Computed values

| Formula | Space group | System | Theory | Remark | Result |
|---|---|---|---|---|---|
| defect complex of Al_In and F near the interface of amorphous HfO$_2$ on amorphous In$_2$O$_3$ | - | 0.3 Å from interface 1 on the amorphous In$_2$O$_3$ side | HSE | one site in one model; the glass itself may hold the carrier; the passivant doesn't stay bonded at the defect; includes a wider rearrangement of the stack; involves a charge at which the stack's own anions bond to each other; its depth differs with its charge; this method missed its lab check | transition level above valence band of amorphous In2O3 (+1/0) 0.62 eV |
| amorphous Al$_3$O$_3$N with one added K atom | - | in charge state +1, E$_F$ = (E$_{VBM}$ + E$_{CBM}$)/2, averaged over the most favourable site per cell | r2SCAN+rVV10 on r2SCAN geometries | not checked against measurements; a learned potential made the glass; the glass settled further in some cells | solution energy (against bulk K) -0.39 eV |
| monoclinic ZrO2 | P21/c | vanadium (V, which isn't a vacancy) on Zr's site, net spin 1 μB at charge +2 and 0 μB at charge +1 | r²SCAN | the same atoms are lower as another defect; one charge would lose its carrier to a band; the host also self-traps holes; such energies were too low in their lab check | vertical photoionization energy (hole release from charge +2) 0.85 eV |
| near-interface N vacancy in Al$_2$SiO$_5$/GaN(0001) | - | 3.5 Å into the GaN from interface 2 (N-face (000$\bar{1}$) GaN against Al$_2$SiO$_5$), site bonded to 4 Ga | HSE | one site in one model; not converged with the cell's size; an unsure charge correction; this method missed its lab check; includes rebonding | mass-weighted displacement ΔQ between the charge states (+3/+1) 9.0 amu^½ Å |
| Mg_6 on fully CH$_3$-terminated Si(111) (one CH$_3$ on each top Si atom) | - | without surface reaction | GGA-PBEsol | the same calculation in r2SCAN+rVV10 missed its lab check; a larger cell may hold a lower, longer shape; the heaped form may be barely stable, or a saddle | energy of the heaped or upright form less the flat-lying form -0.41 eV |
| 4H-SiC:V (P63mc, [V] = 1.3×10²¹ cm⁻³, 2.78% of Si sites) | - | neutral dopant in a periodic supercell, quasi-cubic site with 4 C neighbors, undoped r2SCAN lattice parameters, C$_s$ site symmetry, without SOC | TASK on r2SCAN geometries | not checked against measurements; another form is close in energy, and other methods may prefer it | mean energy of the minority-spin V d level in the conduction band (above the valence band edge) 3.64 eV; bottom of the minority-spin V d level in the conduction band (above the valence band edge) 2.78 eV; top of the minority-spin V d level in the conduction band (above the valence band edge) 5.50 eV; filling of the minority-spin V d level in the conduction band 0.0 %; share on V of the minority-spin V d level in the conduction band 59 % |
| m-hafnium dioxide | - | (F$_{\mathrm{O}}$–Ti$_{\mathrm{Hf}}$) defect complex, charge 0, spin 1/2, on the O site with 3 Hf at a mean 2.08 Å, about C1 symmetry, nucleus: Ti with 6 O at 2.00 to 2.32 Å and 1 F at 2.21 Å, part of the defect and with the most spin | HSE | not checked against measurements; the sign means little, as η is near 1 | quadrupole coupling eQVzz/h of ⁴⁷Ti -48.9 MHz; field-gradient asymmetry η 0.95 |
| scandium-doped HfO$_2$ in the polar Pca2_1 phase, Sc on 6.25% of cation sites with compensating V_O on 1.56% of O sites | - | (111) film, -2% biaxial strain, Hf$_{30}$Sc$_2$O$_{63}$ SQS cell, homogeneous polarization switching with polar and spacer layers interchanged | r2SCAN+rVV10 | this method missed its lab check; real films switch at far lower fields | intrinsic coercive field from the path's steepest slope (forward) 14.0 MV/cm; intrinsic coercive field from the path's steepest slope (backward) 12.9 MV/cm |
| Mo solute atom in the [001]-tilt Σ5 (310) symmetric grain boundary of bcc W | - | one segregated atom for every 0.79 nm² of boundary | RPBE | the same calculation in r2SCAN missed its lab check | segregation energy from a substitutional site in bulk W (negative if bound) (most stable site) -0.10 eV |
| cleavage of adsorbed CH$_3$CH$_2$I to adsorbed CH$_2$CH$_2$I plus adsorbed H on Mo(110) precovered to 1.1 PhMe per nm² | - | surface cell area 1.75 nm² | harmonic transition-state theory on RPBE//rev-vdW-DF2 | the path may rise further; only an estimate, as no saddle converged; further bonds break past the saddle | log10 of the forward rate constant in s⁻¹ (200 °C) 8.7; log10 of the forward rate constant in s⁻¹ (300 °C) 9.2; log10 of the forward rate constant in s⁻¹ (400 °C) 9.7 |
| adsorbed CH$_2$NC(CH$_3$)NCH on Al/Ru-terminated RuAl(110) | - | - | r2SCAN+rVV10//rev-vdW-DF2 | the same calculation in rev-vdW-DF2 missed its lab check; some starts fell apart, so it may be short-lived; the slab's lower magnetic state isn't used | formation energy (against CH4(g), NH3(g) and H2(g)) 4.22 eV |
| gaseous Se(tBu)2 | - | name: bis(tert-butyl)selenium | binary-encounter-Bethe (BEB) theory on Hartree-Fock orbitals with an ωB97M-V threshold | not checked against measurements | total electron-impact ionization cross section at 8 eV 0.0728 Å²; total electron-impact ionization cross section at 10 eV 0.745 Å²; total electron-impact ionization cross section at 12 eV 1.71 Å²; total electron-impact ionization cross section at 15 eV 3.87 Å²; total electron-impact ionization cross section at 20 eV 9.45 Å²; total electron-impact ionization cross section at 30 eV 17.7 Å² |
| SiI$_3$OCH$_3$ adsorbed on Si-terminated ZrSi$_2$(021) (axes c < a < b) | - | - | RPBE//rev-vdW-DF2 | the same calculation in rev-vdW-DF2 missed its lab check | adsorption energy (negative if bound) 0.24 eV; formation energy (against CH4(g), H2O(g), SiH4(g), HI(g) and H2(g)) -0.92 eV |
| hydroxylated α-cristobalite SiO$_2$(101) (single silanols, 4.9 OH/nm²) | - | reaction O-InMe2* + H2Se → O-InMe(SeH)* + CH4 (co-reactant's ligand exchange; following O-H* + InMe3 → O-InMe2* + CH4; the grafted In is bonded to one O and one OH of the surface), 1.63 nm² supercell | transition-state theory on HSE06-D3(BJ)//r2SCAN+rVV10 with a CCSD(T) cluster correction | r2SCAN+rVV10 missed its lab check on barriers | log10 of the rate constant of crossing the barrier in s⁻¹ (from the adsorbed state, 300 °C) 3.3; log10 of the rate constant of crossing the barrier in s⁻¹ (from the adsorbed state, 400 °C) 4.5 |
| amorphous In-Ga oxide (In:Ga = 1:2) | - | O atom (bonded to 1 In and 2 Ga; 2.63 Å from the defect) at an O vacancy with one H 4.3 Å away (charge +1; as H on metal; the missing O was bonded to 1 In and 2 Ga; the metals nearest to the vacant site are Ga at 1.9 Å, In at 2.0 Å, Ga at 2.3 Å, In at 2.9 Å and Ga at 3.5 Å) | HSE06 on r2SCAN geometries | such values missed their lab check; a learned potential made the glass | quadrupole coupling C_Q of ¹⁷O 6.77 MHz |
| amorphous In-Zn mixed oxide with a molar In-to-Zn ratio of 5:1 | - | In atom (bonded to 5 O; to 6 O without the defect; 3.61 Å from the defect) at interstitial H (charge -1; as a hydroxyl; nearest metals In at 2.6 Å, In at 2.7 Å, In at 2.7 Å, In at 3.0 Å and In at 3.1 Å) | LAK on r2SCAN geometries | such values missed their lab check, which had only other elements; a learned potential made the glass; it may ionize in a larger cell; metals trap two of the electrons, and in HSE06 such forms are almost never as stable as charge +1; includes a lasting rearrangement of the glass | quadrupole coupling C_Q of ¹¹⁵In -255 MHz |